DFT results

With ωB97M-V/SMD//B3LYP-D4, we obtain for the intermediate in the aqueous cleavage of the Si-C bond of Si(OH)3-CH2SiH3 (a cluster model of SiC or SiCO) by F⁻ (4 further explicit waters, etchant at 1 mol/L, associative path; at this point: adduct) a Wiberg bond order (WBO) of the silicon–carbon bond to the leaving group of 0.72, an IAO net charge q(Si) of the central atom of 1.81 e, a partial charge on the leaving carbon from intrinsic atomic orbital analysis of -1.12 e and a Wiberg bond order (WBO) of the new silicon–fluorine bond of 0.45.

With ωB97M-V/SMD//B3LYP-D4, we obtain for the first transition state in the aqueous cleavage of the Si-C bond of Si(OSiH3)2(OH)-CH3 (a cluster model of a low-k organosilicate) by HF2⁻ (3 further explicit waters, etchant at 1 mol/L, associative path; at this point: Si-F forms and H transfer) a Wiberg bond order (WBO) of the silicon–carbon bond to the leaving group of 0.81, an IAO net charge q(Si) of the central atom of 1.82 e, a partial charge on the leaving carbon from intrinsic atomic orbital analysis of -0.93 e and a Wiberg bond index (WBI) for the incipient Si–F bond of 0.14.

Calculations on the second transition state in the aqueous cleavage of the Si-C bond of Si(OH)3-CH2NH2 (a cluster model of a low-k film, as made or after a plasma) by OH⁻ (3 further explicit waters, etchant at 1 mol/L, associative path; at this point: Si-C breaks and H transfer) with ωB97M-V/SMD//B3LYP-D4 yield a Wiberg bond order (WBO) of the silicon–carbon bond to the leaving group of 0.23, an IAO net charge q(Si) of the central atom of 1.82 e and a partial charge on the leaving carbon from intrinsic atomic orbital analysis of -0.69 e.

With ωB97M-V/SMD//B3LYP-D4, we obtain for the transition state in the aqueous cleavage of the Si-C bond of Si(OH)3-CH2SiH3 (a cluster model of SiC or SiCO) by water (1 further explicit water, in pure water, direct path with no adduct; at this point: Si-O forms, Si-C breaks and H transfer) a Wiberg bond order (WBO) of the silicon–carbon bond to the leaving group of 0.26, an IAO net charge q(Si) of the central atom of 1.90 e, a partial charge on the leaving carbon from intrinsic atomic orbital analysis of -1.20 e and a Wiberg bond index (WBI) for the incipient Si–O bond of 0.53.

Calculations on aqueous SiF-CH2 at a corner of the cage Si4(CH2)6, whose other corners bear H (reactant state, dash marks the bond to be attacked) with ωB97M-V/SMD//B3LYP-D4 yield a Wiberg bond order (WBO) of the silicon–carbon bond to the leaving group of 0.82, an IAO net charge q(Si) of the central atom of 1.64 e, a partial charge on the leaving carbon from intrinsic atomic orbital analysis of -1.11 e, a HOMO energy of -9.759 eV and an E_LUMO (possibly a diffuse state) of 0.797 eV.

With ωB97M-V/SMD//B3LYP-D4, we obtain for the second transition state in the aqueous cleavage of the Si-C bond of SiF-CH2 at a corner of the cage Si4(CH2)6, whose other corners bear H (a cluster model of SiC) by F⁻ (3 further explicit waters, etchant at 1 mol/L, associative path; at this point: Si-C breaks and 2 H transfers) a Wiberg bond order (WBO) of the silicon–carbon bond to the leaving group of 0.10, an IAO net charge q(Si) of the central atom of 1.79 e and a partial charge on the leaving carbon from intrinsic atomic orbital analysis of -1.21 e.

With ωB97M-V/SMD//B3LYP-D4, we obtain for the intermediate in the aqueous cleavage of the Si-C bond of SiF3-CH3 (a cluster model of a low-k organosilicate) by OH⁻ (2 further explicit waters, etchant at 1 mol/L, associative path; at this point: adduct) a Wiberg bond order (WBO) of the silicon–carbon bond to the leaving group of 0.77, an IAO net charge q(Si) of the central atom of 1.91 e, a partial charge on the leaving carbon from intrinsic atomic orbital analysis of -0.94 e and a Wiberg bond order (WBO) of the new silicon–oxygen bond of 0.68.

With ωB97M-V/SMD//B3LYP-D4, we obtain for the intermediate in the aqueous oxidation of the Si-C bond of Si(OH)3-CH3 (a cluster model of a low-k organosilicate) by H2O2 with F⁻ (3 further explicit waters, etchant at 1 mol/L, its parts already together, multistep oxidation; at this point: adduct) a Wiberg bond order (WBO) of the silicon–carbon bond to the leaving group of 0.77, an IAO net charge q(Si) of the central atom of 1.76 e and a partial charge on the leaving carbon from intrinsic atomic orbital analysis of -0.93 e.

Calculations on the intermediate in the aqueous cleavage of the Si-C bond of Si(OH)3-CH2SiH3 (a cluster model of SiC or SiCO) by water (4 further explicit waters, in pure water, associative path; at this point: adduct) with ωB97M-V/SMD//B3LYP-D4 yield a Wiberg bond order (WBO) of the silicon–carbon bond to the leaving group of 0.72, an IAO net charge q(Si) of the central atom of 1.77 e and a partial charge on the leaving carbon from intrinsic atomic orbital analysis of -1.11 e.

With ωB97M-V/SMD//B3LYP-D4, we obtain for the intermediate in the aqueous cleavage of the Si-C bond of Si(OSiH3)(OH)2-CH3 (a cluster model of a low-k organosilicate) by HF2⁻ (3 further explicit waters, etchant at 1 mol/L, associative path; at this point: adduct) a Wiberg bond order (WBO) of the silicon–carbon bond to the leaving group of 0.78, an IAO net charge q(Si) of the central atom of 1.83 e, a partial charge on the leaving carbon from intrinsic atomic orbital analysis of -0.93 e and a Wiberg bond order (WBO) of the new silicon–fluorine bond of 0.50.

Calculations on the first transition state in the aqueous cleavage of the Si-C bond of Si(OH)3-CH3 (a cluster model of a low-k organosilicate) by H3PO4 (3 further explicit waters, etchant at 1 mol/L, dissociative path; at this point: Si-C breaks and 2 H transfers) with ωB97M-V/SMD//B3LYP-D4 yield a Wiberg bond order (WBO) of the silicon–carbon bond to the leaving group of 0.44, an IAO net charge q(Si) of the central atom of 1.92 e and a partial charge on the leaving carbon from intrinsic atomic orbital analysis of -0.92 e.

Calculations on the second transition state in the aqueous cleavage of the Si-C bond of Si(OH)F2-CH2SiH3 (a cluster model of SiC or SiCO) by HF (3 further explicit waters, etchant at 1 mol/L, associative path; at this point: Si-C breaks and H transfer) with ωB97M-V/SMD//B3LYP-D4 yield a Wiberg bond order (WBO) of the silicon–carbon bond to the leaving group of 0.47, an IAO net charge q(Si) of the central atom of 1.97 e and a partial charge on the leaving carbon from intrinsic atomic orbital analysis of -1.10 e.

Calculations on the second transition state in the aqueous cleavage of the Si-C bond of Si(OH)3-CH=CH2 (a cluster model of a low-k film, as made or after a plasma) by HF2⁻ (3 further explicit waters, etchant at 1 mol/L, associative path; at this point: Si-C breaks and H transfer) with ωB97M-V/SMD//B3LYP-D4 yield a Wiberg bond order (WBO) of the silicon–carbon bond to the leaving group of 0.37, an IAO net charge q(Si) of the central atom of 1.88 e and a partial charge on the leaving carbon from intrinsic atomic orbital analysis of -0.63 e.

Calculations on the second transition state in the aqueous cleavage of the Si-C bond of SiF3-CH3 (a cluster model of a low-k organosilicate) by water (3 further explicit waters, in pure water, associative path; at this point: Si-C breaks and 2 H transfers) with ωB97M-V/SMD//B3LYP-D4 yield a Wiberg bond order (WBO) of the silicon–carbon bond to the leaving group of 0.44, an IAO net charge q(Si) of the central atom of 1.98 e and a partial charge on the leaving carbon from intrinsic atomic orbital analysis of -0.88 e.

Calculations on the second transition state in the aqueous cleavage of the Si-C bond of SiF3-CH3 (a cluster model of a low-k organosilicate) by acid hydrolysis with H3O⁺ (1 further explicit water, etchant at 1 mol/L, associative path; at this point: Si-O forms, Si-C breaks and H transfer) with ωB97M-V/SMD//B3LYP-D4 yield a Wiberg bond order (WBO) of the silicon–carbon bond to the leaving group of 0.49, an IAO net charge q(Si) of the central atom of 2.03 e, a partial charge on the leaving carbon from intrinsic atomic orbital analysis of -0.89 e and a Wiberg bond index (WBI) for the incipient Si–O bond of 0.03.

With ωB97M-V/SMD//B3LYP-D4, we obtain for Si(CH2SiH3)F2-CH2SiH3 (solvent: water) (reactant state, dash marks the bond to be attacked) a Wiberg bond order (WBO) of the silicon–carbon bond to the leaving group of 0.81, an IAO net charge q(Si) of the central atom of 1.85 e, a partial charge on the leaving carbon from intrinsic atomic orbital analysis of -1.15 e, a HOMO energy of -10.735 eV and an E_LUMO (possibly a diffuse state) of 0.970 eV.

Calculations on the second transition state in the aqueous cleavage of the Si-C bond of Si(CH2SiH3)F2-CH2SiH3 (a cluster model of SiC or SiCO) by HF2⁻ (3 further explicit waters, etchant at 1 mol/L, associative path; at this point: Si-C breaks and H transfer) with ωB97M-V/SMD//B3LYP-D4 yield a Wiberg bond order (WBO) of the silicon–carbon bond to the leaving group of 0.49, an IAO net charge q(Si) of the central atom of 1.86 e and a partial charge on the leaving carbon from intrinsic atomic orbital analysis of -1.07 e.